Calculated properties

PBEsol against the same mixture run on Rb4CsF5 [C2/m, no. 12], compare: mixture finished: PBEsol decomposition energy ΔE_decomp (compound minus competing-phase mixture) = 37 meV/atom
r2SCAN run on Ca2SrLi2O4 [R-3m, no. 166] finished: enthalpy of formation = -2.72 eV atom⁻¹
r2SCAN run on Sc2MnLuNaF12 [P3, no. 143] (remark: the magnetic order is undecided) finished: magnetic moment = 0.29 μB/atom
r2SCAN run on tetragonal spinel Mn2CuO4 finished: magnetic moment = 0.00 μB/atom
r²SCAN+rVV10 run on Cs3P7 [R32, no. 155] finished: calculated E_g = 1.84 eV
HSE06 run on MgTl2Cl4 [Pbam, no. 55] finished: calculated smallest valence-to-conduction band separation at the same k-point = 3.77 eV
PBE run on OsReB4 [Pmma, no. 51] finished: ρ = 12.75 g/cm³, E_compound − E_competing phases = -31 meV/atom, energy of cohesion = 7.23 eV atom⁻¹, D(E_F) = 0.14 per eV per atom
r2SCAN run on eta-Fe5Si3 finished: ρ = 6.61 g/cm³, energy of cohesion = 4.91 eV atom⁻¹, D(E_F) = 0.56 per eV per atom [observed: density = 6.55 g/cm³ (hexagonal)]